{"formula": "Ti2VN3", "sg": "P21/m", "xc": "DFT-PBEsol", "heat of formation [eV atom⁻¹]": -1.71}
{"formula": "uranium cobalt germanide UCoGe", "sg": "Pnma", "xc": "DFT-r2SCAN", "remark": "doubtful: it includes the strain energy of another functional's geometry", "heat of formation [eV atom⁻¹]": -0.37}
{"formula": "Ba₁₂Al₂Zn intermetallic", "sg": "I4/m", "xc": "DFT-r2SCAN", "heat of formation [eV atom⁻¹]": -0.08}
{"formula": "copper gallium silicide Cu₇GaSi₂", "sg": "I4/mmm", "xc": "MACE-MPA-0 (machine-learned potential)", "heat of formation [eV atom⁻¹]": -0.01}
{"formula": "ZrPtS3Te", "sg": "P3m1", "xc": "r²SCAN+rVV10", "heat of formation [eV atom⁻¹]": -1.12}
{"formula": "Cs₂WOBr₂Cl₃", "sg": "Fmm2", "xc": "DFT-PBEsol", "heat of formation [eV atom⁻¹]": -1.59}
{"formula": "Sc₂Hf₂Co₃ intermetallic", "sg": "R-3m", "xc": "DFT-PBEsol", "heat of formation [eV atom⁻¹]": -0.29}
{"formula": "La₃IrNi₂Sn₃ intermetallic", "sg": "P-62m", "xc": "DFT-r2SCAN", "heat of formation [eV atom⁻¹]": -0.72}
{"formula": "Mg₆Ir₂Ag intermetallic", "sg": "P-3m1", "xc": "DFT-r2SCAN", "heat of formation [eV atom⁻¹]": -0.28}
{"formula": "ordered Bi₂S₂.₅Se₀.₅", "sg": "C2/m", "xc": "DFT (LDA)", "remark": "doubtful: it includes the strain energy of another functional's geometry", "heat of formation [eV atom⁻¹]": -0.34}
{"formula": "Mg₂Pd₈Zn intermetallic", "sg": "P4/mmm", "xc": "DFT-PBEsol", "heat of formation [eV atom⁻¹]": -0.35}
{"formula": "CaIrAl3Ga3", "sg": "P4mm", "xc": "DFT (LDA)", "remark": "doubtful: it includes the strain energy of another functional's geometry", "heat of formation [eV atom⁻¹]": -0.45}